Simulation summary

formula  symmetry  case  theory  result
BSb  -  sheet, +1.2% biaxial strain in its plane  GGA-PBE  mean nearest-neighbour distance 2.179 Å; vertical distance between the top and bottom atoms 0.000 Å; smallest first-neighbour distance of boron 2.179 Å; maximum distance from B to its first-shell neighbors 2.179 Å
Hf<sub>3</sub>S<sub>4</sub>Se<sub>2</sub>  -  2D slab, -0.75% biaxial strain in its plane  r²SCAN  mean nearest-neighbour distance 2.559 Å; vertical distance between the top and bottom atoms 3.049 Å; smallest first-neighbour distance of sulfur 2.528 Å; maximum distance from S to its first-shell neighbors 2.546 Å
LiAsF6  R-3  +2.25% shear strain between [11-20] and [1-100]  GGA-PBEsol  mean nearest-neighbour distance 1.802 Å; smallest first-neighbour distance of fluorine 1.770 Å; maximum distance from F to its first-shell neighbors 1.771 Å
ordered Hf<sub>0.5</sub>Zr<sub>0.5</sub>NbO<sub>4</sub>  Amm2  +2% biaxial strain in the (001) plane, other dimensions held  r²SCAN  mean nearest-neighbour distance 2.063 Å; smallest first-neighbour distance of hafnium 2.063 Å; maximum distance from Hf to its first-shell neighbors 2.429 Å